{"compound": "Ca₃Ga₄Al₂", "space_group": "C2/m", "method": "SevenNet-0 (machine-learned potential)", "bulk modulus B0 [GPa]": 46}
{"compound": "Al5B20C2N23", "space_group": "P1", "system": "far pair", "method": "MS-PBEl", "remark": "doubtful: it includes the strain energy of another functional's geometry", "E(pair) − E(isolated defects) [eV]": -0.163}
{"compound": "Mg2HfTi3O10", "space_group": "Cm", "system": "neutral O vacancy (site 4 of 10), 48-atom cell, from the pure elements", "method": "DFT (r2SCAN)", "defect formation energy [eV]": 6.27}
{"compound": "NbSiBi", "space_group": "P4/nmm", "method": "SG4", "DOS near EF (about ±0.4 eV) [states/eV per atom]": 0.334}
{"compound": "Ga4TeSeS2", "system": "sheet", "method": "DFT (PBEsol)", "remark": "doubtful", "electron affinity (EA) [eV]": 4.07}
{"compound": "Ca2Cu3Zn", "space_group": "P63/mmc", "system": "(10-10) surface, 4.6 Å film", "method": "r²SCAN+rVV10", "work function φ [eV]": 2.68}
{"compound": "Sn₂HgBi₂(001)", "space_group": "P1̄", "system": "11.5 Å film", "method": "DFT (PBEsol)", "DOS near EF (about ±0.2 eV) [states/eV per atom]": 0.574}
{"compound": "Ga2BN2P", "space_group": "Imm2", "method": "r²SCAN+rVV10", "effective mass of electrons [m₀]": 0.35}
{"compound": "TiTaMoRh(110)", "space_group": "F4̄3m", "system": "6.6 Å film", "method": "DFT (PBEsol)", "γ_surf [J m⁻²]": 2.83}
{"compound": "ordered CdSe₀.₃₇₅Te₀.₆₂₅", "space_group": "Cm", "system": "Hg substitutional on Cd (Hg(Cd)) (site 5 of 5), 1 in 16", "method": "r²SCAN+rVV10", "remark": "doubtful: it includes the strain energy of another functional's geometry", "substitutional energy [eV]": 0.81}
{"compound": "Ti4N", "space_group": "Cmmm", "system": "As substituting for N, 1 in 6", "method": "DFT (r2SCAN)", "lattice parameter along the a axis [Å]": 7.119, "b [Å]": 6.890, "c lattice constant [Å]": 3.099, "mean distance between the dopant and its 6 nearest neighbours [Å]": 2.367, "relative variation of the volume per atom [%]": 4.262}
{"compound": "HRhS2", "space_group": "Pmn21", "system": "sheet, 3 layers", "method": "DFT (LDA)", "cleaving energy [J m⁻²]": 0.37}
{"compound": "Cu₂CdSiS₂Se₂", "space_group": "Fmm2", "system": "Sb substitutional on Se (Sb(Se)), 1 in 8", "method": "hybrid DFT (HSE06)", "remark": "doubtful", "calculated maximum bandgap in the neighbourhood of the Fermi energy [eV]": 0.659}
{"compound": "Y₂GeO₅", "space_group": "C2/c", "system": "Co substitutional on Ge (Co(Ge)), 1 in 4", "method": "GW (G0W0@r²SCAN)", "remark": "doubtful", "calculated maximum bandgap in the neighbourhood of the Fermi energy [eV]": 3.654}
{"compound": "ordered CdS₀.₇₅Te₀.₂₅", "space_group": "Pm", "system": "neutral Cd vacancy (V(Cd)) (site 2 of 4), 32-atom cell", "method": "DFT (PBEsol)", "remark": "doubtful", "cell spin magnetic moment [μB]": 0.107, "largest atomic spin magnetic moment [μB]": 0.014}
{"compound": "Sn₂Ge₂S₃Se₅", "space_group": "Pm", "system": "2D sheet, 3 layers", "method": "r²SCAN+rVV10", "remark": "doubtful", "electron affinity (EA) [eV]": 5.85}
{"compound": "Nb₂TeS₂", "space_group": "Cm", "method": "DFT (LDA)", "remark": "doubtful: it includes the strain energy of another functional's geometry", "E_form [eV/atom]": -0.95}
{"compound": "WMn₂Ga", "space_group": "P4/mmm", "method": "DFT (PBEsol)", "DOS near EF (about ±0.2 eV) [states/eV per atom]": 0.895, "mean Fermi velocity ⟨vF⟩ [10⁵ m/s]": 2.021, "degree of spin polarisation around EF [%]": -49.23, "GH [GPa]": 121.8, "Hill-averaged Young's modulus [GPa]": 313.3, "stiffness matrix element C11 [GPa]": 411.0}
{"compound": "V2Pd3", "space_group": "Cmcm", "system": "(100) surface, 13.5 Å film", "method": "DFT (r2SCAN)", "work function φ [eV]": 4.52}
{"compound": "Ti2Al3", "space_group": "P4/m", "method": "EAM (force field)", "bulk modulus B0 [GPa]": 134}
{"compound": "TaW₈", "space_group": "I4/mmm", "system": "neutral Ta-on-W antisite defect (Ta(W)) (next to 8 W), 27-atom cell", "method": "HISS", "remark": "doubtful", "DOS near EF (about ±0.4 eV) [states/eV per atom]": 0.272}
{"compound": "cubic BaZrO3", "space_group": "Pm-3m", "system": "Hf substituting for Ba, 1 in 8", "method": "DFT (r2SCAN)", "remark": "doubtful: the moment doesn't fit the electron count, so bands are partly filled on this k-mesh", "cell spin magnetic moment [μB]": 1.172, "largest atomic spin magnetic moment [μB]": 0.480}
{"compound": "PdTe₂", "space_group": "P3̄m1", "system": "Cd substitutional on Pd (Cd(Pd)), 11.1% Cd", "method": "hybrid DFT (HSE06)", "DOS near EF (about ±0.4 eV) [states/eV per atom]": 0.419}
{"compound": "SrHfO₃", "space_group": "Cmcm", "system": "Ce substitutional on Sr (Ce(Sr)) (4-fold site), 1 in 8", "method": "hybrid DFT (HSE06)", "remark": "doubtful: it includes the strain energy of another functional's geometry", "substitutional energy [eV]": 0.60}
{"compound": "CuCo3Ni2S8", "space_group": "R3m", "system": "Cd substituting for Ni (4-fold site), 1 in 4", "method": "DFT (PBEsol)", "DOS near EF (about ±0.4 eV) [states/eV per atom]": 0.430}
{"compound": "BaNb₂O₆", "space_group": "C2/m", "method": "DFT (PBEsol)", "remark": "without LO-TO splitting", "highest-frequency Γ mode without LO–TO splitting [cm⁻¹]": 835}
{"compound": "BaAg₂SiS₂Te₂(100)", "space_group": "C2", "system": "10.7 Å film", "method": "HSE12s", "remark": "doubtful: it includes the strain energy of another functional's geometry", "γ_surf [J m⁻²]": 0.17}
{"compound": "Ca₂AlSi(010)", "space_group": "Amm2", "system": "11.1 Å film", "method": "DFT (r2SCAN)", "average nearest-neighbor distance [Å]": 2.804, "film thickness t from the outermost nuclear positions [Å]": 9.206, "shortest interatomic distance d_min [Å]": 2.456}
{"compound": "Co₂₁B₆Sn₂", "space_group": "Fm3̄m", "system": "Cu substitutional on Co (Cu(Co)) (12-fold site), 1 in 21", "method": "DFT (r2SCAN)", "DOS near EF (about ±0.4 eV) [states/eV per atom]": 0.887, "degree of spin polarisation around EF [%]": -53.19, "cell spin magnetic moment [μB]": 22.85, "largest atomic spin magnetic moment [μB]": 1.592}
{"compound": "K₂Ag₂GeSe₄(010)", "space_group": "Fddd", "system": "6.8 Å film", "method": "DFT (PBEsol)", "electron affinity (EA) [eV]": 3.29}
{"compound": "BaNb4O6", "space_group": "P4/mmm", "system": "B substituting for O (6-fold site), 1 in 24", "method": "DFT (PBEsol)", "DOS near EF (about ±0.4 eV) [states/eV per atom]": 0.269}
{"compound": "MgIn₂P₂", "space_group": "P6₃/mmc", "system": "Sn substitutional on P (Sn(P)), 1 in 16", "method": "SG4", "DOS near EF (about ±0.4 eV) [states/eV per atom]": 0.146}